Calculations on the initial uptake of bis(ethylcyclopentadienyl)ruthenium after the inhibitor trimethoxy(propyl)silane (100 Pa; a layer with a one-molecule gap in each cell wherever it stays) on bare W(110) versus methylated amorphous SiO2 (a model of SiOCH), with 2.8 Si-CH3 and 1.4 OH per nm² (precursor at 10 Pa) with transition-state theory on rev-vdW-DF2//r²SCAN+rVV10 (no better than guessing on published processes) (remark: this method missed its lab check on sticking probabilities; first steps on ideal surfaces, not a film's selectivity; one patch of a glass that a learned potential made; the limits are for a further step that takes 1 s or no time; the slab may have a lower form; this approach missed its lab check on selectivity) yield a lower estimate of log10 of the relative uptake rate, W(110) vs. SiOCH, at T = 150 °C of 19.1 and an upper bound on log10 of the uptake-rate ratio, W(110) to SiOCH, at 150 °C of 22.0.